Relaxed structures from a DFT study of Ni substituting for Si at the coincidence interface of Si-terminated NiSi2(111) with O-terminated α-quartz SiO2(0001)

They can include metastable forms and reference structures, such as a clean host or a free molecule. Learned potentials proposed many of the starting structures, and made any amorphous part.

A periodic cell (Ni38O48Si93), relaxed in r2SCAN with the first 33 atoms held:
179
Lattice="9.52 3.2978 0 -7.616 6.5957 0 -0.1953 -0.3357 27.5296" pbc="T T T"
Si -4.753 6.442 22.61
Si -0.022 7.899 22.603
Si -1.244 3.285 22.786
Si 3.394 4.51 22.949
O 3.27 1.289 23.214
O 0.032 6.485 23.381
O -1.68 4.636 23.582
O -0.311 2.35 23.738
O 7.643 2.522 23.679
O -5.038 5.407 23.823
O 2.839 5.8 23.769
O 3.867 3.497 24.172
Si -0.934 5.776 24.534
Si 3.783 1.877 24.675
Si 0.15 2.378 25.323
Si 2.154 5.787 25.291
Si 0.15 8.963 25.319
Si -5.512 5.615 25.396
Si 5.957 5.669 25.535
Ni -1.815 7.686 25.906
Ni 2.075 1.288 26.141
Ni 4.016 4.518 26.146
Ni 0.282 4.607 26.116
Ni 2.062 7.893 26.2
Ni -1.741 1.216 26.251
Ni -3.65 4.499 26.314
Si 5.871 3.309 26.742
Si 0.188 0.184 26.756
Si 2.116 3.443 26.841
Si -1.652 3.479 26.819
Si -3.659 6.703 26.821
Si 3.953 6.721 26.774
Si 0.157 6.785 26.802
Si -1.545 8.131 0.725
Si 4.198 4.817 0.846
Si 0.424 4.882 0.848
Si -1.51 1.578 0.926
Si 2.299 1.591 0.86
Si 2.291 8.18 0.897
Si -3.369 4.903 0.963
Ni 6.105 3.728 1.643
Ni 4.221 7.037 1.636
Ni 0.398 0.487 1.702
Ni -1.468 3.772 1.72
Ni 2.306 3.775 1.729
Ni -3.418 7.095 1.713
Ni 0.374 7.083 1.679
Si 4.204 2.675 2.442
Si 6.125 5.947 2.403
Si -5.32 5.959 2.405
Si -1.505 5.984 2.428
Si 2.294 5.982 2.4
Si 0.394 9.269 2.412
Si 0.416 2.67 2.451
Si 0.394 0.477 4.013
Si -1.491 3.777 4.016
Si 2.311 3.772 4.019
Si 6.1 3.769 3.965
Si -3.41 7.073 4.004
Si 0.401 7.08 3.982
Si 4.212 7.063 3.967
Ni -5.313 5.949 4.749
Ni 2.313 5.99 4.741
Ni 6.109 5.97 4.749
Ni 0.384 9.279 4.748
Ni 0.407 2.671 4.792
Ni 4.213 2.673 4.781
Ni -1.502 5.976 4.757
Si 2.309 1.535 5.538
Si -1.524 1.587 5.54
Si -3.408 4.868 5.533
Si 0.428 4.894 5.516
Si 4.208 4.882 5.518
Si -1.502 8.164 5.538
Si 2.298 8.174 5.526
Si 4.209 2.623 7.106
Si 0.406 2.666 7.111
Si 7.984 2.696 7.087
Si -1.457 5.978 7.087
Si -5.31 5.846 7.189
Si 2.416 6.039 7.16
Si 6.026 6.033 7.173
Ni 2.299 1.519 7.817
Ni -1.53 1.593 7.831
Ni 4.221 4.777 7.781
Ni -3.311 4.925 7.811
Ni 0.468 4.896 7.788
Ni 2.214 8.221 7.797
Ni -1.495 8.146 7.852
Si -1.46 3.795 8.537
Si 0.367 0.478 8.595
Si 2.332 3.747 8.564
Si 6.103 3.753 8.587
Si -3.395 7.046 8.646
Si 0.421 7.081 8.634
Ni 4.21 7.084 8.846
Si 0.405 4.922 10.133
Si 4.27 5.091 10.132
Si -1.569 1.56 10.228
Si 2.322 1.556 10.156
Si -3.522 4.701 10.241
Si -1.5 8.127 10.246
Si 2.446 8.116 10.173
Ni -1.428 3.812 10.746
Ni 0.422 0.472 10.836
Ni 5.995 3.689 10.811
Ni 2.288 3.8 10.794
Ni -3.413 6.986 10.917
Ni 0.465 7.14 10.907
Ni 4.144 7.089 11.42
Si 4.14 2.598 11.54
Ni 6.215 5.932 11.548
Si 0.455 2.666 11.582
Si 7.973 2.774 11.703
Si 2.144 5.909 11.732
Si -5.338 6.005 11.69
Si -1.423 5.971 11.653
Ni 3.955 4.755 12.475
Si -1.468 3.014 12.95
Si 4.095 6.679 13.649
Si 8.058 4.043 13.745
Si 3.724 3.115 13.936
Si -1.005 5.16 13.86
O -0.166 0.096 14.526
O 0.489 5.006 14.549
O 2.94 7.549 14.462
O 4.649 1.97 14.636
O 2.262 2.97 14.659
O 5.342 6.565 14.716
O -1.85 6.12 14.849
O 6.835 4.22 14.853
Si 2.176 8.669 15.368
Si 1.287 3.959 15.509
Si 6.053 5.421 15.634
Si -2.615 7.314 15.613
O 0.81 8.069 15.999
O -3.95 6.639 16.19
O 0.232 3.016 16.308
O -2.413 2.966 16.522
O 4.9 4.666 16.483
O 2.235 4.805 16.524
O -6.403 5.837 16.588
O -1.692 7.879 16.806
Si -1.03 3.177 17.328
Si -5 6.161 17.304
Si -0.174 8.168 17.279
Si 3.58 4.63 17.423
O -0.905 4.663 17.939
O 7.474 3.02 18.001
O -4.503 4.824 18.087
O 3.527 3.195 18.152
O 0.273 7.026 18.328
O 2.414 0.769 18.352
O -1.02 2.094 18.515
O 3.676 5.839 18.473
Si -0.334 5.711 19.036
Si 2.993 2.039 19.153
Si 7.896 4.048 19.179
Si 4.309 7.147 19.177
O 0.884 5.079 19.903
O -1.608 6.135 19.922
O 3.108 7.959 19.86
O 1.741 2.596 19.999
O -0.441 0.138 20.062
O 4.244 1.579 20.068
O 6.609 4.37 20.124
O -4.13 3.375 20.281
Si 1.11 3.794 20.871
Si -2.47 7.098 20.876
Si 2.325 8.943 20.857
Si 5.893 5.405 21.157
O -0.365 3.489 21.444
O -3.473 6.091 21.676
O -6.117 6.464 21.743
O 1.292 8.018 21.686
O -1.424 7.956 21.78
O 4.619 4.762 21.931
O 2.132 4.01 22.093
O -2.599 2.556 22.312

A periodic cell (Ni38O48Si93), relaxed in r2SCAN with the first 33 atoms held:
179
Lattice="9.52 3.2978 0 -7.616 6.5957 0 -0.1953 -0.3357 27.5296" pbc="T T T"
Si -4.753 6.442 22.61
Si -0.022 7.899 22.603
Si -1.244 3.285 22.786
Si 3.394 4.51 22.949
O 3.27 1.289 23.214
O 0.032 6.485 23.381
O -1.68 4.636 23.582
O -0.311 2.35 23.738
O 7.643 2.522 23.679
O -5.038 5.407 23.823
O 2.839 5.8 23.769
O 3.867 3.497 24.172
Si -0.934 5.776 24.534
Si 3.783 1.877 24.675
Si 0.15 2.378 25.323
Si 2.154 5.787 25.291
Si 0.15 8.963 25.319
Si -5.512 5.615 25.396
Si 5.957 5.669 25.535
Ni -1.815 7.686 25.906
Ni 2.075 1.288 26.141
Ni 4.016 4.518 26.146
Ni 0.282 4.607 26.116
Ni 2.062 7.893 26.2
Ni -1.741 1.216 26.251
Ni -3.65 4.499 26.314
Si 5.871 3.309 26.742
Si 0.188 0.184 26.756
Si 2.116 3.443 26.841
Si -1.652 3.479 26.819
Si -3.659 6.703 26.821
Si 3.953 6.721 26.774
Si 0.157 6.785 26.802
Si -1.552 8.13 0.724
Si 4.192 4.82 0.845
Si 0.418 4.883 0.848
Si -1.514 1.579 0.927
Si 2.295 1.591 0.858
Si 2.283 8.182 0.893
Si -3.379 4.9 0.964
Ni 6.098 3.728 1.638
Ni 4.204 7.039 1.635
Ni 0.395 0.49 1.698
Ni -1.474 3.775 1.719
Ni 2.3 3.776 1.728
Ni -3.425 7.089 1.714
Ni 0.365 7.083 1.673
Si 0.409 2.671 2.45
Si 4.197 2.67 2.433
Si -5.329 5.958 2.409
Si -1.511 5.985 2.432
Si 2.28 5.983 2.402
Si 6.114 5.951 2.39
Si 0.391 9.27 2.401
Si 0.388 0.479 4.006
Si -1.501 3.779 4.016
Si 2.301 3.768 4.018
Si 6.089 3.769 3.957
Si -3.422 7.064 4.005
Si 0.386 7.079 3.977
Si 4.187 7.063 3.963
Ni 2.285 5.985 4.748
Ni 6.088 5.978 4.722
Ni 0.379 9.28 4.728
Ni 0.4 2.672 4.789
Ni 4.204 2.662 4.772
Ni -5.329 5.946 4.757
Ni -1.508 5.977 4.768
Si 2.298 1.53 5.543
Si -1.546 1.59 5.503
Si -3.419 4.868 5.536
Si 0.41 4.887 5.543
Si 4.192 4.88 5.482
Si -1.504 8.17 5.537
Si 2.28 8.171 5.522
Si 4.192 2.595 7.099
Si 0.389 2.657 7.108
Si -1.47 5.987 7.102
Si 5.984 6.036 7.148
Si 0.368 9.289 7.062
Si -5.325 5.837 7.194
Si 2.382 6.022 7.169
Ni 4.185 4.749 7.73
Ni 2.283 1.505 7.833
Ni -1.573 1.603 7.771
Ni -3.326 4.924 7.818
Ni 0.43 4.875 7.83
Ni 2.2 8.206 7.793
Ni -1.486 8.164 7.853
Si 0.338 0.468 8.546
Si 2.306 3.716 8.562
Si -1.507 3.778 8.559
Si 6.078 3.77 8.577
Si -3.392 7.061 8.633
Si 0.419 7.075 8.653
Ni 4.189 7.048 8.816
Si 4.146 5.019 10.034
Si -1.568 1.544 10.102
Si 2.332 1.435 10.247
Si -3.587 4.803 10.232
Si 0.383 4.897 10.168
Si 2.539 8.123 10.216
Si -1.413 8.215 10.249
Ni 0.279 0.492 10.764
Ni -1.52 3.751 10.791
Ni 2.275 3.761 10.794
Ni 5.998 3.833 10.832
Ni -3.217 7.059 10.879
Ni 0.513 7.137 10.921
Ni -5.296 5.95 11.243
Ni 4.27 6.93 11.424
Si 0.415 2.631 11.547
Si 4.154 2.581 11.553
Si -1.369 5.966 11.65
Si 7.952 2.792 11.727
Si 2.208 5.884 11.688
Si 6.229 5.906 11.738
Ni 4.056 4.722 12.472
Si -1.346 3.025 13.092
Si 4.077 6.727 13.644
Si 8.062 4.035 13.79
Si 3.743 3.082 13.929
Si -0.945 5.217 13.865
O 2.906 7.565 14.443
O -0.158 0.11 14.563
O 2.273 2.987 14.644
O 0.542 5.056 14.561
O 4.66 1.971 14.684
O 5.286 6.556 14.749
O 6.826 4.227 14.875
O -1.814 6.14 14.86
Si 2.172 8.67 15.385
Si 1.318 3.981 15.511
Si -2.601 7.307 15.642
Si 6.045 5.433 15.655
O 0.803 8.074 16.013
O -3.931 6.608 16.2
O 0.247 3.044 16.299
O -2.399 2.999 16.497
O 4.933 4.672 16.544
O 2.268 4.813 16.53
O -6.39 5.812 16.599
O -1.69 7.863 16.848
Si -1.02 3.197 17.315
Si -4.988 6.142 17.314
Si -0.17 8.169 17.303
Si 3.595 4.629 17.453
O -0.894 4.679 17.936
O 7.478 3.027 18.01
O -4.495 4.807 18.099
O 3.526 3.186 18.163
O 2.422 0.757 18.352
O 0.291 7.035 18.353
O -1.018 2.104 18.494
O 3.67 5.829 18.514
Si -0.324 5.714 19.045
Si 2.992 2.029 19.16
Si 7.898 4.067 19.178
Si 4.304 7.148 19.197
O 0.89 5.072 19.907
O -1.602 6.132 19.928
O 3.101 7.977 19.854
O 1.737 2.584 20.002
O -0.442 0.161 20.069
O 4.243 1.572 20.074
O 6.608 4.394 20.116
O -4.14 3.392 20.31
Si 1.111 3.785 20.874
Si -2.469 7.093 20.881
Si 2.32 8.957 20.858
Si 5.891 5.412 21.164
O -0.367 3.485 21.442
O -3.473 6.087 21.678
O -6.118 6.47 21.745
O 1.287 8.026 21.68
O -1.425 7.956 21.783
O 4.619 4.757 21.93
O 2.133 4.004 22.095
O -2.599 2.552 22.32

A slab (Ni38O48Si93), relaxed in r2SCAN with the first 33 atoms held:
179
Lattice="9.52 3.2978 0 -7.616 6.5957 0 0 0 39.83" pbc="T T F"
Si -4.753 6.442 14.971
Si -0.022 7.899 14.964
Si -1.244 3.285 15.147
Si 3.394 4.51 15.31
O 3.27 1.289 15.575
O 0.032 6.485 15.743
O -1.68 4.636 15.944
O 0.027 9.118 16.041
O -0.311 2.35 16.1
O 2.839 5.8 16.13
O -5.038 5.407 16.185
O 3.867 3.497 16.533
Si -0.934 5.776 16.896
Si 3.783 1.877 17.036
Si 0.15 2.378 17.685
Si 2.154 5.787 17.652
Si 0.15 8.963 17.681
Si -5.512 5.615 17.757
Si 5.957 5.669 17.897
Ni -1.815 7.686 18.267
Ni 2.075 1.288 18.502
Ni 4.016 4.518 18.508
Ni 0.282 4.607 18.478
Ni 7.779 4.514 18.612
Ni 2.062 7.893 18.561
Ni -3.65 4.499 18.675
Si 0.188 0.184 19.118
Si 5.871 3.309 19.104
Si 3.953 6.721 19.136
Si 2.116 3.443 19.202
Si -1.652 3.479 19.181
Si -3.659 6.703 19.183
Si 0.157 6.785 19.164
O 6.502 5.012 6.5
O -1.657 6.462 6.521
O 3 8.061 6.522
O 1.875 3.204 6.594
O 7.267 3.973 7.472
O 2.551 2.157 7.622
O 3.385 6.953 7.629
O -1.05 5.495 7.662
Si 6.28 5.103 8.098
Si -2.122 6.654 8.059
Si 2.554 8.285 8.061
Si 1.557 3.32 8.176
O -3.595 6.275 8.533
O 1.028 8.224 8.507
O 0.138 2.888 8.773
O 4.91 4.625 8.765
O -2.548 2.988 8.958
O -6.209 6.034 9.014
O -1.571 7.862 8.974
O 2.23 4.481 9.077
Si -0.125 8.193 9.629
Si -1.13 3.171 9.731
Si -4.75 6.304 9.654
Si 3.673 4.712 9.792
O -0.964 4.66 10.332
O 2.784 1.157 10.36
O 7.362 3.017 10.397
O 3.716 6.164 10.495
O -4.418 5.136 10.733
O 0.253 7.017 10.678
O 3.824 3.552 10.914
O -1.153 2.109 10.951
Si -0.329 5.698 11.401
Si 3.157 2.21 11.524
Si 4.389 7.214 11.524
Si 7.905 3.994 11.573
O 0.897 5.055 12.247
O 1.781 2.584 12.302
O 9.206 3.342 12.253
O -1.569 6.126 12.334
O 3.191 7.812 12.402
O 4.253 1.546 12.491
O 5.469 6.489 12.483
O 6.722 4.208 12.669
Si 1.13 3.762 13.207
Si 2.363 8.912 13.216
Si -2.46 7.066 13.275
Si 5.928 5.337 13.523
O -0.34 3.455 13.808
O 1.261 8.059 14.027
O -3.474 6.052 14.055
O -6.125 6.487 14.112
O -1.446 7.94 14.194
O 4.629 4.769 14.31
O 2.152 3.993 14.433
O -2.62 2.599 14.681
Si -1.747 7.786 20.622
Si 0.228 4.535 20.741
Si 4.002 4.477 20.738
Si 2.102 1.246 20.752
Si 7.811 4.532 20.817
Si 2.094 7.837 20.787
Si -3.569 4.548 20.857
Ni 5.901 3.386 21.53
Ni 4.013 6.696 21.529
Ni 0.197 0.146 21.588
Ni -1.665 3.428 21.607
Ni 2.111 3.435 21.618
Ni -3.622 6.736 21.6
Ni 0.175 6.739 21.553
Si 0.22 2.328 22.332
Si 4.001 2.319 22.313
Si -5.525 5.614 22.298
Si -1.7 5.641 22.308
Si 2.086 5.641 22.289
Si 5.922 5.609 22.276
Si 0.193 8.925 22.284
Si 5.886 3.422 23.849
Si 0.186 0.134 23.898
Si -1.681 3.434 23.904
Si 2.116 3.425 23.907
Si -3.617 6.701 23.891
Si 0.198 6.736 23.862
Si 4 6.721 23.859
Ni 4.007 2.288 24.648
Ni -5.532 5.598 24.646
Ni -1.685 5.632 24.637
Ni 2.097 5.649 24.635
Ni 5.906 5.637 24.611
Ni 0.168 8.931 24.61
Ni 0.223 2.332 24.673
Si 4.004 4.519 25.335
Si -3.604 4.536 25.403
Si 0.227 4.543 25.441
Si 7.798 4.543 25.374
Si -1.702 7.813 25.439
Si 2.071 7.835 25.43
Si 2.1 1.178 25.452
Si 0.139 8.957 26.949
Si 3.981 2.22 26.978
Si 0.209 2.328 27.001
Si -1.636 5.644 26.975
Si 5.788 5.706 27.027
Si -5.533 5.483 27.078
Si 2.202 5.704 27.058
Ni 3.997 4.368 27.563
Ni 7.781 4.566 27.628
Ni 0.251 4.542 27.736
Ni -3.494 4.622 27.672
Ni 1.944 7.909 27.709
Ni 2.069 1.155 27.759
Ni -1.703 7.801 27.763
Si -1.694 3.44 28.475
Si 2.123 3.392 28.5
Si 5.897 3.43 28.458
Ni 3.982 6.707 28.476
Si 0.15 0.136 28.567
Si -3.616 6.724 28.592
Si 0.195 6.713 28.612
Si 4.001 4.682 29.8
Si 7.81 4.483 29.907
Si -3.69 4.47 30
Si 2.234 7.732 30.035
Si 2.119 1.221 30.14
Si 0.189 4.505 30.104
Si -1.679 7.802 30.151
Ni -1.741 3.365 30.706
Ni 5.893 3.432 30.687
Ni 2.13 3.462 30.739
Ni 0.219 0.101 30.854
Ni -3.595 6.696 30.894
Ni 0.248 6.677 30.925
Ni 4.084 6.668 30.936
Si -1.713 5.514 31.622
Si -5.511 5.563 31.638
Si 0.175 8.873 31.648
Si 0.27 2.372 31.787
Si 4.018 2.19 31.921
Ni 4.066 4.473 32.044
Ni 7.767 4.552 32.134
Si 2.021 5.653 32.078
Si 5.891 5.826 32.37
Si 5.936 3.295 33.099
Si 2.102 3.409 33.158
Si -1.563 3.561 33.154
Si 3.851 6.883 33.252

A slab (Ni37O48Si94), relaxed in r2SCAN with the first 33 atoms held:
179
Lattice="9.52 3.2978 0 -7.616 6.5957 0 0 0 39.83" pbc="T T F"
Si -4.753 6.442 14.971
Si -0.022 7.899 14.964
Si -1.244 3.285 15.147
Si 3.394 4.51 15.31
O 3.27 1.289 15.575
O 0.032 6.485 15.743
O -1.68 4.636 15.944
O 0.027 9.118 16.041
O -0.311 2.35 16.1
O 2.839 5.8 16.13
O -5.038 5.407 16.185
O 3.867 3.497 16.533
Si -0.934 5.776 16.896
Si 3.783 1.877 17.036
Si 0.15 2.378 17.685
Si 2.154 5.787 17.652
Si 0.15 8.963 17.681
Si -5.512 5.615 17.757
Si 5.957 5.669 17.897
Ni -1.815 7.686 18.267
Ni 2.075 1.288 18.502
Ni 4.016 4.518 18.508
Ni 0.282 4.607 18.478
Ni 7.779 4.514 18.612
Ni 2.062 7.893 18.561
Ni -3.65 4.499 18.675
Si 0.188 0.184 19.118
Si 5.871 3.309 19.104
Si 3.953 6.721 19.136
Si 2.116 3.443 19.202
Si -1.652 3.479 19.181
Si -3.659 6.703 19.183
Si 0.157 6.785 19.164
O 6.503 5.007 6.496
O -1.653 6.477 6.517
O 2.999 8.059 6.518
O 1.881 3.212 6.591
O 7.271 3.974 7.471
O 2.553 2.163 7.618
O 3.389 6.953 7.627
O -1.048 5.505 7.654
Si 6.283 5.105 8.094
Si -2.119 6.663 8.055
Si 2.557 8.285 8.057
Si 1.561 3.326 8.172
O -3.592 6.284 8.527
O 1.032 8.222 8.508
O 0.141 2.897 8.767
O 4.915 4.626 8.766
O -2.546 2.996 8.947
O -6.206 6.037 9.007
O -1.567 7.867 8.975
O 2.235 4.486 9.075
Si -4.747 6.308 9.648
Si -0.12 8.196 9.63
Si -1.13 3.179 9.723
Si 3.677 4.713 9.792
O -0.964 4.669 10.324
O 2.784 1.16 10.356
O 7.371 3.021 10.396
O 3.722 6.164 10.496
O -4.412 5.138 10.723
O 0.254 7.022 10.682
O -1.155 2.119 10.944
O 3.825 3.552 10.913
Si -0.329 5.7 11.4
Si 3.159 2.21 11.522
Si 4.384 7.226 11.52
Si 7.898 4.008 11.57
O 0.897 5.052 12.243
O 1.784 2.583 12.303
O 9.191 3.367 12.276
O -1.567 6.122 12.336
O 3.172 7.837 12.371
O 4.256 1.544 12.487
O 5.452 6.515 12.501
O 6.702 4.227 12.65
Si 1.13 3.761 13.206
Si 2.355 8.922 13.214
Si -2.458 7.065 13.274
Si 5.92 5.35 13.522
O -0.339 3.455 13.808
O 1.262 8.058 14.027
O -3.474 6.053 14.055
O -6.124 6.484 14.112
O -1.445 7.941 14.192
O 4.627 4.771 14.311
O 2.152 3.993 14.433
O -2.618 2.598 14.679
Si -1.747 7.786 20.62
Si 0.229 4.539 20.739
Si 4.002 4.477 20.738
Si 2.102 1.248 20.754
Si 7.815 4.53 20.818
Si 2.093 7.837 20.787
Si -3.568 4.549 20.856
Ni 5.904 3.384 21.53
Ni 4.012 6.696 21.528
Ni 0.201 0.144 21.593
Ni -1.661 3.428 21.6
Ni 2.109 3.439 21.618
Ni -3.622 6.736 21.598
Ni 0.174 6.742 21.558
Si 0.221 2.328 22.334
Si 4 2.32 22.309
Si -5.522 5.613 22.303
Si -1.701 5.64 22.306
Si 2.085 5.644 22.293
Si 5.925 5.61 22.268
Si 0.195 8.926 22.291
Si 5.889 3.422 23.848
Si 0.194 0.133 23.905
Si -1.677 3.433 23.896
Si 2.112 3.432 23.907
Si -3.615 6.703 23.889
Si 0.196 6.743 23.866
Si 4.003 6.72 23.857
Ni 4.001 2.292 24.641
Ni -1.689 5.628 24.634
Ni 5.914 5.639 24.596
Ni 2.094 5.66 24.645
Ni 0.173 8.94 24.624
Ni 0.223 2.33 24.676
Ni -5.52 5.595 24.656
Si 4.009 4.527 25.316
Si -3.597 4.527 25.417
Si 0.225 4.542 25.437
Si 7.796 4.551 25.393
Si -1.703 7.813 25.418
Si 2.078 7.844 25.441
Si 2.1 1.178 25.452
Si 3.986 2.233 26.966
Si 0.206 2.327 27.003
Si -1.634 5.628 26.967
Si 5.819 5.705 27.013
Si 0.151 8.965 26.958
Si -5.513 5.478 27.087
Si 2.217 5.718 27.067
Ni 4.029 4.396 27.536
Ni 0.253 4.54 27.735
Ni -3.472 4.592 27.698
Ni 7.781 4.578 27.66
Ni -1.703 7.794 27.728
Ni 1.964 7.926 27.732
Ni 2.071 1.158 27.761
Si 2.159 3.418 28.435
Si 5.895 3.42 28.428
Si -1.672 3.434 28.542
Ni 3.993 6.719 28.539
Si 0.131 0.163 28.578
Si -3.607 6.695 28.56
Si 0.198 6.72 28.575
Si 4.096 4.713 29.801
Si -3.671 4.407 30.045
Si 7.728 4.455 29.978
Si 2.263 7.735 30.047
Si 2.137 1.222 30.093
Si 0.241 4.516 30.094
Si -1.702 7.722 30.094
Ni 5.845 3.307 30.642
Ni 2.275 3.527 30.643
Ni -1.621 3.313 30.814
Ni 0.171 0.178 30.896
Ni -3.623 6.636 30.854
Ni 0.242 6.681 30.877
Ni 4.085 6.644 31.019
Si 0.569 2.446 31.648
Si -1.704 5.527 31.595
Si 0.122 8.89 31.593
Si 3.975 2.184 31.655
Si -5.56 5.601 31.655
Ni 4.162 4.393 32.095
Si 2.018 5.7 32.062
Si -1.439 1.569 32.464
Si 5.525 6.099 32.784
Si 2.167 3.502 33.139
Si 6.149 3.52 33.074
Si -1.888 3.782 33.263
Si 3.516 7.184 33.294

A slab (Ni38O48Si93), relaxed in r2SCAN with the first 33 atoms held:
179
Lattice="9.52 3.2978 0 -7.616 6.5957 0 0 0 39.83" pbc="T T F"
Si -4.753 6.442 14.971
Si -0.022 7.899 14.964
Si -1.244 3.285 15.147
Si 3.394 4.51 15.31
O 3.27 1.289 15.575
O 0.032 6.485 15.743
O -1.68 4.636 15.944
O 0.027 9.118 16.041
O -0.311 2.35 16.1
O 2.839 5.8 16.13
O -5.038 5.407 16.185
O 3.867 3.497 16.533
Si -0.934 5.776 16.896
Si 3.783 1.877 17.036
Si 0.15 2.378 17.685
Si 2.154 5.787 17.652
Si 0.15 8.963 17.681
Si -5.512 5.615 17.757
Si 5.957 5.669 17.897
Ni -1.815 7.686 18.267
Ni 2.075 1.288 18.502
Ni 4.016 4.518 18.508
Ni 0.282 4.607 18.478
Ni 7.779 4.514 18.612
Ni 2.062 7.893 18.561
Ni -3.65 4.499 18.675
Si 0.188 0.184 19.118
Si 5.871 3.309 19.104
Si 3.953 6.721 19.136
Si 2.116 3.443 19.202
Si -1.652 3.479 19.181
Si -3.659 6.703 19.183
Si 0.157 6.785 19.164
O 6.505 5.008 6.502
O -1.657 6.469 6.521
O 3.002 8.061 6.523
O 1.879 3.207 6.596
O 7.27 3.972 7.477
O 2.554 2.16 7.623
O 3.388 6.954 7.632
O -1.049 5.5 7.66
Si 6.282 5.103 8.1
Si -2.122 6.658 8.059
Si 2.556 8.285 8.062
Si 1.56 3.322 8.177
O -3.594 6.278 8.534
O 1.029 8.224 8.509
O 0.14 2.891 8.773
O 4.912 4.626 8.768
O -2.546 2.991 8.956
O -6.208 6.036 9.015
O -1.57 7.864 8.976
O 2.232 4.484 9.079
Si -0.123 8.195 9.63
Si -1.129 3.173 9.731
Si -4.749 6.307 9.654
Si 3.675 4.714 9.794
O -0.964 4.663 10.331
O 2.785 1.16 10.359
O 7.364 3.019 10.398
O 3.718 6.167 10.496
O -4.416 5.139 10.734
O 0.253 7.02 10.68
O 3.825 3.554 10.917
O -1.153 2.112 10.951
Si -0.329 5.699 11.402
Si 3.158 2.212 11.525
Si 4.39 7.217 11.525
Si 7.905 3.997 11.573
O 0.897 5.056 12.248
O 1.782 2.585 12.302
O 9.206 3.346 12.255
O -1.569 6.125 12.335
O 3.191 7.816 12.402
O 4.253 1.546 12.492
O 5.469 6.493 12.485
O 6.721 4.211 12.668
Si 1.13 3.762 13.207
Si 2.362 8.915 13.216
Si -2.46 7.066 13.276
Si 5.927 5.339 13.523
O -0.34 3.454 13.808
O 1.26 8.061 14.027
O -3.475 6.052 14.055
O -6.126 6.488 14.114
O -1.447 7.94 14.195
O 4.628 4.769 14.309
O 2.151 3.993 14.434
O -2.62 2.598 14.682
Si -1.747 7.786 20.62
Si 0.228 4.539 20.741
Si 4.002 4.475 20.738
Si 2.101 1.247 20.754
Si 7.81 4.532 20.817
Si 2.096 7.835 20.788
Si -3.568 4.551 20.857
Ni 5.904 3.382 21.528
Ni 4.017 6.692 21.524
Ni 0.195 0.145 21.584
Ni -1.664 3.429 21.601
Ni 2.108 3.435 21.619
Ni -3.623 6.741 21.599
Ni 0.175 6.744 21.556
Si 0.217 2.328 22.332
Si 4.002 2.324 22.313
Si -5.526 5.613 22.287
Si -1.701 5.642 22.3
Si 2.087 5.641 22.284
Si 5.926 5.605 22.274
Si 0.194 8.928 22.293
Si 5.895 3.419 23.848
Si 0.188 0.137 23.898
Si -1.682 3.432 23.897
Si 2.115 3.429 23.908
Si -3.617 6.711 23.889
Si 0.199 6.741 23.864
Si 4.008 6.714 23.852
Ni -5.533 5.596 24.627
Ni -1.692 5.632 24.624
Ni 5.916 5.622 24.606
Ni 2.101 5.653 24.627
Ni 0.178 8.938 24.629
Ni 0.217 2.334 24.677
Ni 4.011 2.304 24.65
Si 4.003 4.531 25.349
Si 2.105 1.179 25.425
Si -3.61 4.527 25.375
Si 7.801 4.544 25.414
Si 0.226 4.553 25.421
Si -1.699 7.814 25.426
Si 2.08 7.832 25.433
Si 0.212 2.332 26.998
Si 3.999 2.258 26.973
Si -1.646 5.645 26.956
Si 2.202 5.705 27.05
Si 5.829 5.682 27.02
Si 0.161 8.957 26.969
Si -5.534 5.493 27.05
Ni 4.011 4.417 27.593
Ni -3.508 4.593 27.631
Ni 2.089 1.154 27.714
Ni 0.253 4.564 27.713
Ni 7.805 4.566 27.701
Ni -1.693 7.802 27.742
Ni 1.976 7.891 27.721
Si 2.118 3.391 28.428
Si 5.899 3.426 28.44
Si -1.672 3.466 28.461
Si -3.604 6.717 28.533
Si 0.18 0.131 28.55
Si 0.199 6.731 28.606
Ni 4 6.73 28.65
Si -3.787 4.424 29.892
Si 3.959 4.719 29.864
Si 7.837 4.48 30.028
Si 2.092 1.22 30.074
Si 0.216 4.555 30.088
Si -1.712 7.794 30.128
Si 2.205 7.766 30.076
Ni 2.129 3.453 30.65
Ni -1.674 3.412 30.703
Ni 5.861 3.41 30.668
Ni -3.638 6.652 30.826
Ni 0.211 0.139 30.859
Ni 0.224 6.754 30.925
Ni 3.908 6.69 31.228
Si 5.977 5.569 31.419
Si 3.879 2.195 31.644
Si -5.548 5.644 31.64
Si -1.657 5.642 31.575
Si 0.161 9.005 31.643
Si 0.188 2.328 31.762
Si 1.962 5.506 31.874
Ni 4.09 4.352 32.161
Ni -3.5 4.476 32.182
Si 1.991 3.415 33.107
Si 6.297 3.862 33.132
Si -1.971 2.855 33.192
Si 4.595 6.328 33.492
